Compound & Space group & Case & Method & Result \\
\hline
monoclinic Co$_3$Ag$_2$Cu$_2$ intermetallic & Cm, No. 8 & - & GGA-PBEsol & mean atomic volume 13 A^3/atom \\
trigonal calcium titanium nitride (CaTiN$_2$) & P3m1, No. 156 & - & HSE & electron effective mass m* 1.89 m₀ \\
monoclinic ruthenium bismuth oxide (RuBi$_2$O$_6$) & C2/m, No. 12 & +0.8% biaxial strain in the (100) plane & SevenNet-0 (machine-learned potential) & mean atomic volume 14 A^3/atom \\
monoclinic titanium tin platinum telluride (TiSnPtTe$_6$) & Cm, No. 8 & - & HSE & calculated lowest direct bandgap 0.682 eV \\